Calculated properties

According to GGA-PBEsol, a 5-atom Pt cluster on bare cubic TaN(100), distorted (lowest form found, unreacted with the surface) (remark: the same calculation in r2SCAN+rVV10 missed its lab check; a soft, vacancy-free slab, unlike the real crystal) has an E_b/n relative to isolated adatoms (positive = attractive) of 0.69 eV and a formation energy per atom with respect to bulk metal of 0.56 eV.
According to rev-vdW-DF2, a 4-atom Co cluster on Si(111), with one CH3 on each top Si atom (lowest form found, unreacted with the surface) (remark: the same calculation in r2SCAN+rVV10 missed its lab check; an atom lies within the surface; may include a change of the surface itself; includes the cost of raising sunken adatoms to the surface; rests on an intact structure that is metastable against reacting with the surface; the flat form isn't level) has an E_b/n relative to isolated adatoms (positive = attractive) of -0.05 eV and a detachment energy of one atom to an isolated adatom of -0.60 eV.
According to rev-vdW-DF2, a 3-atom Rh cluster on bare rutile TiO2(110) (lowest form found, unreacted with the surface) (remark: the same calculation in r2SCAN+rVV10 missed its lab check; depends on the slab's thickness) has an E_b/n relative to isolated adatoms (positive = attractive) of 0.84 eV, a detachment energy of one atom to an isolated adatom of 1.11 eV, a formation energy per atom with respect to bulk metal of 2.43 eV and an average binding energy per atom of the supported cluster, free-atom reference (positive = bound) of 3.68 eV.
According to rev-vdW-DF2, the Ru_6 cluster on α-cristobalite SiO2(101) with 4.9 Si-CH3 groups per nm² (lowest-lying isomer found, unreacted with the support) (remark: the same calculation in r2SCAN+rVV10 missed its lab check; rests on an intact structure that is metastable against reacting with the surface; the program warned about an electronic state) has an E_b/n relative to isolated adatoms (positive = attractive) of 3.05 eV, a detachment energy of one atom to an isolated adatom of 3.60 eV, a fragmentation energy into adsorbed clusters of 4 and 2 atoms of 5.30 eV and a fragmentation energy into adsorbed clusters of 3 and 3 atoms of 6.11 eV.
According to r2SCAN+rVV10, a 2-atom Fe cluster on bare TiN(100) (lowest form found, unreacted with the surface) (remark: this method missed its lab check) has an E_b/n relative to isolated adatoms (positive = attractive) of 0.29 eV, a detachment energy of one atom to an isolated adatom of 0.58 eV, a formation energy per atom with respect to bulk metal of 2.01 eV and an average binding energy per atom of the supported cluster, free-atom reference (positive = bound) of 2.88 eV.
According to GGA-PBEsol, 5-atom Ag nucleus on a Mo(110) substrate (lowest-lying isomer found, unreacted with the support) (remark: the same calculation in r2SCAN+rVV10 missed its lab check) has an E_b/n relative to isolated adatoms (positive = attractive) of 0.19 eV, a detachment energy of one atom to an isolated adatom of 0.29 eV, a formation energy per atom with respect to bulk metal of -0.14 eV, an average binding energy per atom of the supported cluster, free-atom reference (positive = bound) of 3.23 eV and a fragmentation energy into adsorbed clusters of 3 and 2 atoms of 0.43 eV.
At the GGA-PBEsol level, Pd_4 cluster supported on a WSe2 monolayer (lowest-lying isomer found, unreacted with the support) (remark: the same calculation in r2SCAN+rVV10 missed its lab check) shows an E_b/n relative to isolated adatoms (positive = attractive) of 0.25 eV, a detachment energy of one atom to an isolated adatom of 0.38 eV, a formation energy per atom with respect to bulk metal of 1.81 eV, an average binding energy per atom of the supported cluster, free-atom reference (positive = bound) of 2.64 eV and a fragmentation energy into adsorbed clusters of 2 and 2 atoms of 0.76 eV.
At the GGA-PBEsol level, a 3-atom Ir cluster on Ir(111) (lowest form found, unreacted with the surface) (remark: the same calculation in r2SCAN+rVV10 missed its lab check) shows an E_b/n relative to isolated adatoms (positive = attractive) of 0.69 eV, a detachment energy of one atom to an isolated adatom of 1.22 eV, a formation energy per atom with respect to bulk metal of 1.55 eV and an average binding energy per atom of the supported cluster, free-atom reference (positive = bound) of 6.83 eV.
According to r2SCAN+rVV10, a 6-atom Cu cluster on bare TiC(100) (lowest form found, unreacted with the surface) (remark: this method missed its lab check) has an E_b/n relative to isolated adatoms (positive = attractive) of 0.81 eV, a detachment energy of one atom to an isolated adatom of 1.19 eV, a formation energy per atom with respect to bulk metal of 0.71 eV, an average binding energy per atom of the supported cluster, free-atom reference (positive = bound) of 3.42 eV, a fragmentation energy into adsorbed clusters of 4 and 2 atoms of 1.12 eV and a fragmentation energy into adsorbed clusters of 3 and 3 atoms of 1.24 eV.
According to rev-vdW-DF2, a 3-atom Au cluster on bare AlN(10-10) (lowest form found, unreacted with the surface) (remark: the same calculation in r2SCAN+rVV10 missed its lab check) has an E_b/n relative to isolated adatoms (positive = attractive) of 0.61 eV, a detachment energy of one atom to an isolated adatom of 0.52 eV, a formation energy per atom with respect to bulk metal of 0.62 eV and an average binding energy per atom of the supported cluster, free-atom reference (positive = bound) of 2.75 eV.
According to GGA-PBEsol, 4-atom Al nucleus on a Ta(110) substrate (lowest-lying isomer found, unreacted with the support) (remark: the same calculation in r2SCAN+rVV10 missed its lab check) has an E_b/n relative to isolated adatoms (positive = attractive) of 0.35 eV, a detachment energy of one atom to an isolated adatom of 0.58 eV, a formation energy per atom with respect to bulk metal of -0.43 eV, an average binding energy per atom of the supported cluster, free-atom reference (positive = bound) of 4.24 eV and a fragmentation energy into adsorbed clusters of 2 and 2 atoms of 0.69 eV.
At the r2SCAN+rVV10 level, Ru_4 on β-Si3N4(10-10) (4.5 NH2 nm⁻² and 4.5 NH nm⁻²) (lowest-lying isomer found, unreacted with the support) (remark: this method missed its lab check; may include a change of the surface itself; rests on an intact structure that is metastable against reacting with the surface) shows an E_b/n relative to isolated adatoms (positive = attractive) of 2.10 eV and a detachment energy of one atom to an isolated adatom of 3.40 eV.